Simulation summary

Within r²SCAN+rVV10, GaEt3 adsorbed on bare monoclinic HfO2(001) (coverage 0.95 per nm², intact) (remark: the surface is metastable, as it has a lower form) is found to have a shortest C(adsorbate)-Hf(surface) bond length of 2.53 Å, a shortest H(adsorbate)-Hf(surface) bond length of 2.25 Å, a shortest Ga(adsorbate)-O(surface) bond length of 1.96 Å, a maximum adsorption-induced Ga–C bond length change of 0.158 Å and a maximum adsorption-induced C–H bond length change of 0.013 Å.